DFT results

Formula	Symmetry	Theory	Remark	Direct absorption onset at α = 1 μm⁻¹ [eV]	Computed optical absorption onset relative to Eg [eV]	Direct absorption onset at α = 10 μm⁻¹ [eV]	Coefficient of direct absorption for 589 nm light [per μm]	Ideal solar cell efficiency for a 0.5 μm thick absorber with direct absorption only [%]
trigonal RaSr2S3	P-3m1	r2SCAN+rVV10 shifted to the HSE06 gap	-	3.59	0.34	3.82	0.00	0.8
triclinic C13H18O2	P-1	r2SCAN+rVV10 shifted to the HSE06 gap	-	5.78	0.00	5.82	0.00	0.0
tetragonal NaCr2CmO8	I-4m2	r2SCAN shifted to the HSE06 gap	-	3.66	0.22	4.05	0.00	0.9
Cs3GeS3	C2/m	r2SCAN+rVV10 shifted to the HSE06 gap	-	3.22	0.12	3.41	0.00	2.6
tetragonal Pd2OF2	I41/amd	r2SCAN shifted to the HSE06 gap	-	2.92	0.01	3.09	0.00	5.5
triclinic Fe(NO3)3·5H2O	P-1	r2SCAN+U+rVV10 shifted to the HSE06 gap	-	3.41	0.03	4.81	0.00	1.1
monoclinic Cs2LaTbS4	P2/m	r2SCAN+rVV10 shifted to the HSE06 gap	4f levels left out	3.38	0.26	3.70	0.00	1.8
spurrite Ca5Si2O8(CO3)	-	r2SCAN shifted to the HSE06 gap	-	6.88	0.49	7.72	0.00	0.0
C13H16N4O5	Cc	r2SCAN+rVV10 shifted to the HSE06 gap	-	3.97	0.02	4.53	0.00	0.0
monoclinic LiBiGe2O6	C2/c	r2SCAN shifted to the HSE06 gap with spin–orbit coupling	-	3.91	0.15	4.28	0.00	0.1
RbPrS2	R-3m	r2SCAN+rVV10 shifted to the HSE06 gap	4f levels left out	3.58	0.45	3.69	0.00	0.8
orthorhombic Y2ZrO5	Pnma	r2SCAN shifted to the HSE06 gap	-	5.41	0.71	6.17	0.00	0.0
orthorhombic Rb2S	Pnma	r2SCAN+rVV10 shifted to the HSE06 gap	-	3.35	0.23	4.23	0.00	2.0
monoclinic RbBiCr4O14	P21/c	r2SCAN shifted to the HSE06 gap	-	3.46	0.03	3.52	0.00	1.4
monoclinic Rb2Nd2HfS6	C2/m	r2SCAN+rVV10 shifted to the HSE06 gap	4f levels left out	3.49	0.52	3.65	0.00	1.3
RbZn(SO4)Cl	P21/c	r2SCAN shifted to the HSE06 gap	-	6.74	0.17	7.70	0.00	0.0